## TaMnGa2 (space group P4/mmm, tetragonal), neutral gallium monovacancy, 32-atom host supercell, chemical potentials taken from the elemental phases
DFT-PBEsol results
formation energy: 2.06 eV

## Al8PAs5Sb2 (space group Cm), neutral As vacancy (site 4 of 5), 32-atom cell, from the pure elements
DFT-PBEsol results
formation energy: 3.47 eV

## ZrPd3 (space group Pm-3m, cubic), neutral palladium antisite on the zirconium site, supercell of 32 atoms, under palladium-rich conditions
DFT-PBEsol results
formation energy: -1.09 eV

## TaNb3W3Mo (space group R3m, rhombohedral), neutral niobium antisite on the tungsten site (next to 1 Mo, 4 Nb, 3 Ta and 6 W), 32-atom host supercell, chemical potentials taken from the elemental phases
DFT (r2SCAN) results
formation energy: 0.12 eV

## TiHg2Cd (space group P4/mmm), neutral Hg vacancy, 32-atom cell, from the pure elements
r²SCAN+D3(BJ)-ATM results
remark: doubtful: it includes the strain energy of another functional's geometry
formation energy: 1.08 eV

## Zr2WMoC4 (space group P2/m, monoclinic), neutral tungsten antisite on the molybdenum site, 32-atom host supercell, chemical potentials taken from the elemental phases
r²SCAN+D3(BJ) results
formation energy: 0.03 eV

## Ta4CuGa (space group I422, tetragonal), neutral tantalum monovacancy, 24-atom host supercell, chemical potentials taken from the elemental phases
SG4 results
remark: doubtful: it includes the strain energy of another functional's geometry
formation energy: 3.85 eV

## Mg5In2Ga (space group C2/m, monoclinic), neutral magnesium monovacancy (next to 4 Ga and 8 Mg), 32-atom host supercell, chemical potentials taken from the elemental phases
DFT (r2SCAN) results
remark: doubtful
formation energy: 0.42 eV